{"formula": "outward B diffusion at stepped Mo(321)", "case": "1.8 boron atoms per square nanometer, reaching the best surface site from the best buried site no deeper than 2.15 Å", "xc": "BEEF-vdW + harmonic transition-state theory on rescaled rev-vdW-DF2 geometries and vibrations", "remark": "not checked against measurements", "log10 k (k in s⁻¹) at 200 °C": 2.0, "log10 k (k in s⁻¹) at 300 °C": 4.0, "log10 k (k in s⁻¹) at 400 °C": 5.4}